According to r2SCAN, IrPt₇ in Fm3̄m has a ΔHf of 0.05 eV atom⁻¹.
According to r2SCAN, MgIr6Si4 in P-6m2 has a ΔHf of -0.69 eV atom⁻¹.
At the r2SCAN level, BaBiO3 in R3 shows a ΔHf of -1.90 eV atom⁻¹.
According to r2SCAN, Mn₁₀Ge₃Si₃ in P6̄2m has a ΔHf of -0.27 eV atom⁻¹.
According to r2SCANh, sodium metaniobate (NaNbO₃) in Pna2₁ has a ΔHf of -2.75 eV atom⁻¹. When NaNbO3 (Pbcm) is measured, the formation enthalpy is -1315.9 kJ/mol (298 K).
According to r2SCAN, Pd₅Au₅In₂ in C2/m has a ΔHf of -0.32 eV atom⁻¹.
According to HSE06+D3, CuAlSiTe₄ in I4̄ has a ΔHf of -0.27 eV atom⁻¹.
According to r2SCAN+rVV10, KTb₂CuS₄ in Cmcm has a ΔHf of -1.95 eV atom⁻¹.
At the r2SCAN level, MgCoNi in Amm2 shows a ΔHf of -0.07 eV atom⁻¹.
According to r2SCAN, LiRh₂Ge in Fm3̄m has a ΔHf of -0.67 eV atom⁻¹.
According to r2SCAN, Ta₂NbB₂ in P4/mbm has a ΔHf of -0.73 eV atom⁻¹.
At the r2SCAN+rVV10 level, ZnSbO₂Cl in P2₁/m shows a ΔHf of -1.49 eV atom⁻¹.
At the r2SCAN level, Cd3Zn12CoSe16 in I-43m shows a ΔHf of -0.79 eV atom⁻¹.
At the r2SCAN+U level, UMoO₅ in Pcca shows a ΔHf of -2.83 eV atom⁻¹.
According to r2SCAN, Mg8B56C in Pmm2 (no spin) has a ΔHf of -0.11 eV atom⁻¹.
At the r2SCAN+rVV10 level, K₃TaTe₄ in Pnma shows a ΔHf of -0.94 eV atom⁻¹.